{"formula": "Pca2_1 HfO₂ (011) slab in vacuum (8 cation layers)", "case": "polar axis along c, 1 O replaced by NH on each surface per 37 Å² cell", "xc": "LDA on r2SCAN+rVV10 geometries", "remark": "not checked against measurements; includes the effect of the field from its faces' net charge; it may have no barrier to the lower form; only metastable", "area-normalized excess energy ΔE/2A (average of both faces, relative to the crystal and free NH₃ and H₂O at 0 K) [J m-2]": 2.376, "excess energy over the bulk monoclinic (P21/c) polymorph and free NH₃ and H₂O molecules at 0 K [meV per cation]": 736.9}
{"formula": "a free-standing (10-10) film of 2 cation layers cut from wurtzite (P63mc) GaN", "case": "bare", "xc": "one-shot HSE06 on r2SCAN+rVV10 orbitals and geometries", "remark": "not checked against measurements; the film left that phase as it relaxed, and what it became depends on the search", "surface excess energy per unit area relative to the parent crystal, averaged over both sides [J m-2]": 1.525, "E_rel (ref. bulk WZ, P63mc) [meV per cation]": 786.2}